Calculated properties

Within rev-vdW-DF2, MoRe16OsAs42 (Cm, #8) is found to have a magnetic moment per atom of 0.0 Bohr magnetons per atom.

Ce4Os7 (P-3m1, #164) was studied in r²SCAN (remark: the magnetic order is undecided), where its magnetic moment per atom equals 0.1 Bohr magnetons per atom.